Computed values

| compound | symmetry | system | theory | remark | result |
|---|---|---|---|---|---|
| two-atom system of uncharged Kr and I in free space | - | lowest electronic state found, classical scattering by the repulsive part of the potential, by centre-of-mass energy | scalar-relativistic r²SCAN | not checked against measurements | momentum-transfer cross section (at 100 eV) 5.68 Å²; momentum-transfer cross section (at 300 eV) 3.43 Å²; momentum-transfer cross section (at 1000 eV) 1.85 Å²; momentum-transfer cross section (at 3000 eV) 0.964 Å² |
| hydroxylated (-111) surface of monoclinic ZrO<sub>2</sub>, with 4.5 bridging OH groups per nm² | - | reaction C4H9S* + H* → BuSH at a full inhibitor layer of butanethiol (bound by BuSH + OH* → C4H9S* + H2O; 3.0 per nm²), 1.33 nm² cell | transition-state theory on ωB97M-V//r²SCAN+rVV10 | r2SCAN+rVV10 missed its lab check on layers' densities and losses | Arrhenius activation energy of the forward reaction (250 °C) 0.98 eV; log10 of the rate constant of the forward reaction in s⁻¹ (250 °C) 3.7; log10 of the reverse rate constant in s⁻¹ (250 °C) 12.0; Arrhenius activation energy of desorption of the gaseous product (250 °C) 1.04 eV; log10 of the rate constant of desorption of the gaseous product in s⁻¹ (250 °C) 7.8 |
| F/AlN(10-10) with 13.0 F atoms nm⁻² adsorbed on the originally clean surface | - | 0.93 nm² cell | rev-vdW-DF2//r²SCAN+rVV10 | a rebuilt layer, which a real surface needn't reach; not fully relaxed | shift of the vacuum level from the unmodified surface (against the potential deep in the slab) 1.81 eV |
| NiAl | Pm-3m | Al interstitial (Al<sub>i</sub>) | PBEsol + transition-state theory with r²SCAN vibrations | the same calculation in r2SCAN missed its lab check on diffusion in compounds; its lowest form is Al on Ni's site plus Ni interstitial; a lower path may exist | log10 of the defect's own diffusion coefficient in cm²/s at 300 °C -5.0 |